First-principles data

CoPt2S4 (space group Imma) was studied in DFT (r2SCAN), where its σ_abs/V for a small spherical nanoparticle in water at λ = 400–700 nm equals 17 μm²/μm³ and its σ_abs/V for a small spherical nanoparticle in water at λ = 700–1350 nm equals 3.3 μm²/μm³.

Within hybrid DFT (HSE06), BaSnS2 (space group P2_1/m) is found to have a calculated band gap Eg of 1.3 eV. When BaSnS2 (monoclinic, P21/c) is measured, the band gap is 2.4 eV.

AgAuBi6 (space group R-3) was studied in r²SCAN+rVV10, where its ΔEf equals 0.1 eV atom⁻¹.

C-type gallium metaphosphate (space group Cc) was studied in DFT (r2SCAN), where its splitting of the top two valence bands equals 0.00 eV.